* alpha-quartz silicon(IV) oxide in #154, substitutional Al impurity at the Si site neighboring the F interstitial, in its lowest form at each charge: HSEsol (remark: not checked against measurements) Ω_rel for q = -1 with E_F at the valence-band maximum 39.3 Å^3, defect relaxation volume in charge state -1 at E_F = E_CBM 22.6 Å^3
* amorphous indium zinc oxide with an atomic In:Zn ratio of 1:3, O atom (of a hydroxyl; neighbours Zn at 1.94 Å (which has 4 O), In at 2.07 Å (6 O); H at 1.001 Å; 1.0 Å from the defect) at interstitial H (charge +1; as a hydroxyl; nearest metals Zn at 2.4 Å, Zn at 2.5 Å, In at 2.6 Å, In at 2.9 Å and Zn at 2.9 Å): DFT-r2SCAN (remark: not checked against measurements; a learned potential made the glass; includes a lasting rearrangement of the glass; without the cell's charged background, about 0.2 eV higher per unit of positive charge; with the core hole its sign may differ) initial-state O 1s core-level binding energy shift relative to the O average in the defect-free film 0.10 eV, initial-state oxygen 1s core-electron binding energy minus that of the same atom without the defect 0.43 eV
* monoclinic hafnium(IV) oxide in #14, substitutional La impurity at the Hf site neighboring the Cu interstitial, in its lowest form at each charge: DFT-HSE06 (remark: not checked against measurements) formation energy change ΔE_form of the defect in charge state 0 for a -1.5% hydrostatic change in cell volume 338 meV, formation energy change ΔE_form of the defect in charge state 0 for a +1.5% hydrostatic change in cell volume -372 meV, change in defect formation energy at -2% biaxial strain in the (001) plane for charge state 0 702 meV, change in defect formation energy at +2% biaxial strain in the (001) plane for charge state 0 -748 meV, ΔE_f (q = 0) at -1% strain under uniaxial stress along [100] 112 meV, ΔE_f (q = 0) at +1% strain under uniaxial stress along [100] -122 meV
* AlCl₂ on Al/Cu-terminated θ-CuAl₂(101): r2SCAN+rVV10//rev-vdW-DF2 (remark: the same calculation in rev-vdW-DF2 missed its lab check) formation energy referenced to solid Al and gas-phase HCl and H₂ -3.17 eV
* silicon-rich amorphous SiN:H containing 13 at.% hydrogen (modeled as Si₅₂N₅₆H₁₆), one N2 molecule, at one cell's bottleneck, in a ring of 8 Si and 6 N atoms, centred 1.22 Å from the nearest atom of the undisturbed glass, closest contact N to H 2.03 Å: transition-state theory on r2SCAN+rVV10 (remark: not checked against measurements; the glass is a bond-switching model; for the intact gas, which may also react with the glass; uncertain by an order of magnitude or more; a real film may be far more permeable) decimal logarithm of the permeability P (mol m⁻¹ s⁻¹ Pa⁻¹) of that simulation cell in the dilute-gas limit at 25 °C -69.5, decimal logarithm of the permeability P (mol m⁻¹ s⁻¹ Pa⁻¹) of that simulation cell in the dilute-gas limit at 200 °C -49.5, decimal logarithm of the permeability P (mol m⁻¹ s⁻¹ Pa⁻¹) of that simulation cell in the dilute-gas limit at 400 °C -39.4
* N₂O adsorbate on Rh(111) precovered with ethylcyclopentadienyl at an areal density of 1.9 nm⁻², 1.57 nm² cell: r2SCAN+rVV10//rev-vdW-DF2 (remark: the same calculation in rev-vdW-DF2 missed its lab check on clean surfaces; the slab's lower magnetic state isn't used) adsorption energy E_ads (negative = bound) -1.06 eV
* oxygen at a Σ3 (112)[1-10] symmetrical tilt grain boundary in face-centered cubic aluminum, interstitial, 2.56 solute atoms per nm²: LAK + Landauer transport (remark: the same calculation in r2SCAN missed its lab check on pure metals' clean boundaries; may not be converged) Δγ_GB (specific resistance change from the clean GB) 0.145 fΩ m², areal resistance 0.496 fΩ m², mean electron reflection probability 40.8 %, G/A (Landauer) 0.8216 ×10¹⁵ S/m²
* amorphous gallium zinc oxide with an atomic Ga:Zn ratio of 1:5, O atom (bonded to 4 Zn; 3.38 Å from the defect) at an O vacancy (charge 0; the missing O was bonded to 1 Ga and 2 Zn; nearest metals Ga at 1.5 Å, Zn at 1.5 Å, Zn at 1.8 Å, Ga at 3.1 Å and Zn at 3.2 Å): LAK on r2SCAN geometries (remark: such values missed their lab check; a learned potential made the glass) ¹⁷O quadrupole coupling C_Q (eQV_zz/h) -2.57 MHz
* bare amorphous InGaZnO4, band of the rock of CH3 bonded to two Zn (the higher in wavenumber of 2 such; one mode per cell) at the reacting site after the step AlMe2* → AlMe* + Me* (earlier: AlMe3 monomer dissociates at its bond to Me), 1.2 nm² cell: rev-vdW-DF2 (remark: such values missed their lab check in r2SCAN+rVV10; one small patch, and a learned potential made the glass; the product may have lower forms) harmonic frequency 679 cm⁻¹
* hafnium zirconate in #7, substitutional N impurity at the O site, on the O site with 2 Hf + 2 Zr neighbours at a mean 2.19 Å, net spin 0 μB at charge +7 and 1 μB at charge +6, in a metastable form at charge +6: DFT-r2SCAN (remark: it has rearranged away from the named sites; one charge is never the lowest (negative U); an unsure charge correction; a lower structure may be missing; the host also self-traps holes; from an extrapolated curve; such barriers missed their lab check, and real ones can be far lower) nonradiative hole capture barrier in the Marcus approximation, charge state +6 before capture 1.01 eV
* gas-phase dissociative electron attachment e⁻ + BCl2(hfac) → BCl(hfac) + Cl⁻, hfac: hexafluoroacetylacetonato: B2GP-PLYP-D3(BJ)//ωB97X-D3(BJ) (remark: not checked against measurements) thermochemical threshold E_th(0 K) -0.90 eV
* otherwise clean Ge(001)-2×1, reaction SnH3* → SnH2* + H* (decomposition of an adsorbed fragment; the group's H moves to a surface Ge atom that is bonded to its site, and its Sn atom bonds to a surface Ge atom that is bonded to its site) at neighbouring atoms of two dimers in one row (Ge-SnH3 and Ge-H), 2.56 nm² cell: r2SCAN+rVV10 (remark: not checked against measurements; a state with two lone dangling bonds may have a lower, spin-polarized form) net energy change on reaction, ΔE -0.22 eV